According to ωB97M-V//r2SCAN+rVV10, the reaction Al(CO)* + CO(g) → Al(CO)2* at a top Al atom (originally bonded to 3 F and 3 O) on fluorinated α-Al<sub>2</sub>O<sub>3</sub> (0001) surface with an F coverage of 10.2 nm⁻² (restructured surface, 1.37 nm² supercell) (remark: not checked against measurements; a state may be metastable; the starting site has a lower form; the surface has many rebuilt forms, and lower ones may exist) has a reaction energy of ligand uptake of 0.09 eV.